r2SCAN+rVV10 predicts that the etch step (*Ge)(*GeH)GeCl2 + HCl(g) → (*Ge)GeCl3 + *GeH2 (HCl breaking the Ge-Ge chain bond; once the site has reacted with 1 HCl) on (110)-oriented germanium in which every top surface atom carries one H atom (lateral cell size: 1.36 nm²) (remark: other bonds change too) has a ZPE(product) − ZPE(separated reactants) of 0.02 eV.